Simulation summary

With PET-OMAD-S (machine-learned potential), we obtain for In2B4As3N3 (P3m1, #156) a heat of formation of -0.15 eV per atom. With r²SCAN, we obtain for Ca3MgTe4 (Pm-3m, #221) a longitudinal sound velocity v_l (polycrystalline) of 4.222 km/s, a v_t (polycrystal) of 2.491 km/s and an elastic Debye temperature θ_D of 261.0 K. With r²SCAN, we obtain for V2Al (I4/mmm) a density of states N(E) averaged over approximately E_F ± 0.2 eV of 0.838 states/eV per atom, an average band velocity magnitude at E_F of 2.988 10⁵ m/s, a shear modulus (VRH average) of 97.58 GPa, a Hill-averaged Young's modulus of 243.6 GPa, a C11 of 253.8 GPa and a C12 of 143.1 GPa. Calculations on Mg2ZrS3O (Cm) with GGA-PBEsol yield a hole eff. mass (directional harmonic avg.) of 0.630 mₑ, a shear modulus (VRH average) of 20.35 GPa, a Hill-averaged Young's modulus of 48.33 GPa, a highest phonon frequency at q = 0 for the cell used in the calculation of 527.7 cm⁻¹, a Poisson's ratio from the Hill-averaged bulk and shear moduli of 0.188 and a longitudinal sound velocity v_l (polycrystalline) of 4.286 km/s.